PtCoMn (space group No. 107) | DFT-PBEsol (remark: doubtful) | near-Fermi-level density of states (DOS, window half-width ≈ 0.4 eV) 1.196 states/eV per atom
HfTaSi2O8 (space group C2/m), -2.25% biaxial strain in the (100) plane, other dimensions held | r2SCAN+D3(BJ) (remark: doubtful) | near-Fermi-level density of states (DOS, window half-width ≈ 0.4 eV) 0.076 states/eV per atom
Sr5Cr5Si6 (space group Cm) | DFT-PBEsol | near-Fermi-level density of states (DOS, window half-width ≈ 0.4 eV) 0.603 states/eV per atom | spin polarisation in the vicinity of the Fermi level 4.01 % | largest local spin magnetic moment μ_spin 2.477 μ_B
Hf3Ni2Si3 (space group Cmcm) | PW91 | near-Fermi-level density of states (DOS, window half-width ≈ 0.4 eV) 0.489 states/eV per atom
Ta5SiC6 (space group No. 157) | AM05 | near-Fermi-level density of states (DOS, window half-width ≈ 0.4 eV) 0.351 states/eV per atom
SbVS4 (space group No. 194), using the SbVSe4 cell parameters | vdW-DF-C09 | near-Fermi-level density of states (DOS, window half-width ≈ 0.4 eV) 0.663 states/eV per atom | spin polarisation in the vicinity of the Fermi level 53.67 % | largest local spin magnetic moment μ_spin 1.219 μ_B
Cu5In3O4 (space group No. 8), -3% biaxial (010) strain at constant perpendicular cell length | DFT-PBEsol (remark: doubtful: the average over energy may be far from the value at the Fermi level itself, and can even change the other way) | near-Fermi-level density of states (DOS, window half-width ≈ 0.4 eV) 0.184 states/eV per atom
δ-molybdenum mononitride (space group No. 186), +1.5% biaxial (0001) strain at constant perpendicular cell length | rev-vdW-DF2 | near-Fermi-level density of states (DOS, window half-width ≈ 0.4 eV) 0.390 states/eV per atom
Ge3Bi2Te6 (space group No. 160) | DFT (LDA) | near-Fermi-level density of states (DOS, window half-width ≈ 0.4 eV) 0.198 states/eV per atom
Mo2NbTaC2 (space group No. 156), P3m1-type order, 30% pairs of dissimilar atoms | DFT-r2SCAN | near-Fermi-level density of states (DOS, window half-width ≈ 0.4 eV) 0.359 states/eV per atom
ordered NiP0.5As0.5 (space group No. 38), uniaxial strain ∥ [010]: +3% | DFT (LDA) | near-Fermi-level density of states (DOS, window half-width ≈ 0.4 eV) 0.561 states/eV per atom
MoW3S4Te4 (space group No. 6) | DFT-PBEsol | near-Fermi-level density of states (DOS, window half-width ≈ 0.4 eV) 0.320 states/eV per atom
HfMoWTiO8 (space group Pmmm), +1% biaxial strain in the (100) plane | DFT-PBE (remark: doubtful: the average over energy may be far from the value at the Fermi level itself, and can even change the other way) | near-Fermi-level density of states (DOS, window half-width ≈ 0.4 eV) 0.482 states/eV per atom
MoTiHf2O8 (space group No. 8) | DFT-PBE (remark: doubtful: a missing or small moment may come from starting with too little spin, or none) | near-Fermi-level density of states (DOS, window half-width ≈ 0.4 eV) 0.444 states/eV per atom
Al3NiRu2 (space group No. 47), uniaxial strain ∥ [100]: +0.75% | DFT-PBE | near-Fermi-level density of states (DOS, window half-width ≈ 0.4 eV) 0.366 states/eV per atom | energy relative to the unstrained structure 0.565 meV atom⁻¹ | axial stress under uniaxial loading (tensile positive) 1.793 GPa
xifengite (Fe5Si3) | RPBE | near-Fermi-level density of states (DOS, window half-width ≈ 0.4 eV) 0.817 states/eV per atom | spin polarisation in the vicinity of the Fermi level -53.20 % | largest local spin magnetic moment μ_spin 1.909 μ_B [experiment: ordered moment = 1.05 μB (Mn5Si3 type, for Fe, one of two inequivalent Fe sites)]